First-principles data

## α-quartz SiO2, Al_Si-Al_Si pair, in its lowest form at each charge
DD-r²SCAN results
remark: the supercell may bias an open shell's anisotropy; not checked against measurements
slope of the formation energy with tensile biaxial strain in the (001) plane (charge -1, Fermi level at the valence band top): -90 meV/%
slope of the formation energy with tensile strain under uniaxial stress along [100] (charge -1, Fermi level at the valence band top, minimum over orientations): -53 meV/%
slope of the formation energy with tensile strain under uniaxial stress along [100] (charge -1, Fermi level at the valence band top, maximum over orientations): -31 meV/%